Computed values

Compound & Symmetry & Method & Mean Bader atomic volume of molybdenum [Å^3] & Mean Bader atomic volume of rhodium [Å^3] & Mean Bader atomic volume of platinum [Å^3] \\
\hline
MoRhPt & I4mm & r²SCAN & 12.6 & 14.8 & 16.8 \\